Simulation summary

Within r²SCAN, tetragonal FeNi8 (301) [#139] (terminated by FeNi8 over FeNi8) is found to have an outer atoms move out from slab middle (Ni) of -0.02 Å and an outer atoms move out from slab middle (Fe) of -0.01 Å.